At the r²SCAN with HSE06's shift level, Hf₀.₅₃Ta₀.₃Ti₀.₁₇O₂.₁₅ glass (remark: a learned potential made the glass) shows a calculated E_Tauc of 4.445 eV and a n (λ = 633 nm) of 2.158. According to r²SCAN+rVV10, Ta₀.₄₄Hf₀.₃₂Y₀.₂₄O₂.₁ glass (remark: a learned potential made the glass) has a harmonic phonon specific heat at 100 K of 0.132 J/g·K, a harmonic phonon specific heat at 150 K of 0.194 J/g·K, a harmonic phonon specific heat at 200 K of 0.242 J/g·K, a harmonic phonon specific heat at 250 K of 0.278 J/g·K, a harmonic phonon specific heat at room temperature of 0.305 J/g·K and a harmonic phonon specific heat at 400 K of 0.339 J/g·K. According to HSE06, C at the O position in O₀.₆Sc₀.₄ glass (mean over sites) (remark: this method failed its lab check; a learned potential made the glass) has a defect U_eff, charge state +1 of 0.22 eV, a defect U_eff, charge state 0 of 0.22 eV and a defect U_eff, charge state -1 of -0.23 eV. According to r²SCAN+rVV10, SiAlOxNy glass (Si:Al = 53:47, O:N = 63:37) (remark: a learned potential made the glass) has a harmonic phonon specific heat at 500 K of 0.985 J/g·K and a harmonic phonon specific heat at 600 K of 1.05 J/g·K. According to r²SCAN+rVV10, amorphous In10S71Se19 (remark: a learned potential made the glass; this method failed its lab check; its conductivities tend to be low) has a k_AF (T = 600 K) of 0.151 W/(m·K). According to r2SCAN, AlBaSiOxNy glass (Al:Ba:Si = 61:34:5, O:N = 51:49) (remark: a learned potential made the glass) has a static relative permittivity of 12.584. According to HSE06, Pt at the La position in O₀.₆La₀.₄ glass (remark: this method failed its lab check; a learned potential made the glass) has a standard deviation of the (+1/0) charge transition level above the VBM across sites of 0.85 eV, a standard deviation of the (0/-1) charge transition level above the VBM across sites of 0.13 eV, a standard deviation of the (-1/-2) charge transition level above the VBM across sites of 0.27 eV, a standard deviation of the (-2/-3) charge transition level above the VBM across sites of 0.15 eV, a standard deviation of the (+1/-1) charge transition level above the VBM across sites of 0.45 eV and a standard deviation of the (-1/-3) charge transition level above the VBM across sites of 0.14 eV. At the r2SCAN level, N at the O position in O₀.₇₁₄₃Nb₀.₂₈₅₇ glass (mean over sites, Fermi level at the valence band's top, against N2 molecules and O2 molecules) (remark: the same calculation in HSE06 failed its lab check; a learned potential made the glass) shows a defect formation energy (q = +1) of 3.00 eV, a defect formation energy (q = 0) of 5.05 eV and a defect formation energy (q = -1) of 6.07 eV. According to r2SCAN, glassy Mo₆₀Ti₁₆Y₂₄ (remark: a learned potential made the glass) has a harmonic phonon specific heat at 500 K of 0.283 J/g·K and a harmonic phonon specific heat at 600 K of 0.285 J/g·K. At the r²SCAN+rVV10 level, Al₀.₆₂Mg₀.₂₃Si₀.₁₅O₁.₄₆ glass (remark: a learned potential made the glass) shows a density ρ of 2.982 g cm⁻³, a tensile modulus of 133.146 GPa, a mean cationic coordination number ⟨CN⟩ of 4.479, an average bond distance of 1.833 angstrom and a formation energy per atom of -3.133 eV atom⁻¹. According to r²SCAN+rVV10, AlBSiOxNy glass (Al:B:Si = 78:13:9, O:N = 90:10) (remark: a learned potential made the glass) has a density ρ of 2.993 g cm⁻³, a tensile modulus of 147.000 GPa, a mean cationic coordination number ⟨CN⟩ of 4.388, an average bond distance of 1.774 angstrom and a formation energy per atom of -2.887 eV atom⁻¹. At the r²SCAN+D3 level, amorphous Ge13Sb5Te71.3Se10.7 (remark: a learned potential made the glass) shows a formation energy per atom of 0.036 eV atom⁻¹. At the r2SCAN level, glassy B₅Co₇₄Fe₁₁Y₁₀ (remark: a learned potential made the glass) shows a harmonic phonon specific heat at 500 K of 0.408 J/g·K and a harmonic phonon specific heat at 600 K of 0.412 J/g·K. At the r²SCAN+rVV10 level, amorphous As30Ge29Se41 (remark: a learned potential made the glass; this method failed its lab check; its conductivities tend to be low) shows a κ_AF(300 K) of 0.171 W/(m·K) and a thermal diffusivity D at room temperature of 0.120 mm²/s. According to r²SCAN with HSE06's shift, As₁₃Ge₃₆Te₅₁ glass (remark: a learned potential made the glass; this method failed a lab check: Tauc gap, between like materials) has a calculated E_Tauc of 0.511 eV. At the r²SCAN+rVV10 level, HfLaZrOxNy glass (Hf:La:Zr = 69:26:5, O:N = 93:7) (remark: a learned potential made the glass) shows a density ρ of 8.232 g cm⁻³, a tensile modulus of 121.032 GPa, a mean cationic coordination number ⟨CN⟩ of 6.352, an average bond distance of 2.226 angstrom and a formation energy per atom of -3.585 eV atom⁻¹. According to HSE06, Zn at the Al position in O₀.₆₂₅Al₀.₂₅Si₀.₁₂₅ glass (mean over sites) (remark: this method missed its lab check; a learned potential made the glass; HSE06 spreads holes too much in silica; only 2 of 6 sites gave a value) has a vertical trap level above the valence band edge for q = -1 → 0 of 0.14 eV and an E_c − E_vert(-1→0) of 5.58 eV. At the r²SCAN with HSE06's shift level, amorphous In79Si21 oxide (remark: a learned potential made the glass) shows a n (λ = 633 nm) of 1.983. According to r²SCAN+rVV10, Si₀.₅₆Ge₀.₂₄Mg₀.₂O₁.₈ glass (remark: a learned potential made the glass; this method failed its lab check; its conductivities tend to be low) has a k_AF (T = 100 K) of 0.442 W/(m·K), a k_AF (T = 150 K) of 0.597 W/(m·K), a k_AF (T = 200 K) of 0.698 W/(m·K), a k_AF (T = 250 K) of 0.767 W/(m·K), a k_AF (T = 400 K) of 0.886 W/(m·K) and a k_AF (T = 500 K) of 0.928 W/(m·K). According to r²SCAN+rVV10, Si–C–H glass (41 at.% Si, 27 at.% C and 32 at.% H, mass density 2.045 g cm⁻³) (remark: a learned potential made the glass; the alloy has partly unmixed; this method failed its lab check; its conductivities tend to be low) has a κ_AF(300 K) of 0.644 W/(m·K) and a thermal diffusivity D at room temperature of 0.363 mm²/s. At the r²SCAN+rVV10 level, As₃₉Se₂₈Te₃₃ glass (remark: a learned potential made the glass) shows a density ρ of 4.996 g cm⁻³, a tensile modulus of 18.627 GPa, a mean number of nearest neighbours of 2.423, an average bond distance of 2.555 angstrom and a formation energy per atom of 0.047 eV atom⁻¹. At the r²SCAN+rVV10 level, C₀.₆₇Si₀.₃₃ glass (mass density 2.208 g cm⁻³) (remark: a learned potential made the glass) shows a harmonic phonon specific heat at 100 K of 0.205 J/g·K, a harmonic phonon specific heat at 150 K of 0.379 J/g·K, a harmonic phonon specific heat at 200 K of 0.538 J/g·K, a harmonic phonon specific heat at 250 K of 0.675 J/g·K, a harmonic phonon specific heat at room temperature of 0.789 J/g·K and a harmonic phonon specific heat at 400 K of 0.961 J/g·K. According to r2SCAN, amorphous Fe71P17Nb12 (remark: a learned potential made the glass) has a harmonic phonon specific heat at 100 K of 0.235 J/g·K, a harmonic phonon specific heat at 150 K of 0.318 J/g·K, a harmonic phonon specific heat at 200 K of 0.362 J/g·K, a harmonic phonon specific heat at 250 K of 0.388 J/g·K, a harmonic phonon specific heat at room temperature of 0.403 J/g·K and a harmonic phonon specific heat at 400 K of 0.419 J/g·K. According to r²SCAN+rVV10, La₀.₂₇Te₀.₇₃O₁.₈₆₅ glass (remark: a learned potential made the glass) has a harmonic phonon specific heat at 100 K of 0.185 J/g·K, a harmonic phonon specific heat at 150 K of 0.250 J/g·K, a harmonic phonon specific heat at 200 K of 0.296 J/g·K, a harmonic phonon specific heat at 250 K of 0.330 J/g·K, a harmonic phonon specific heat at room temperature of 0.355 J/g·K and a harmonic phonon specific heat at 400 K of 0.387 J/g·K.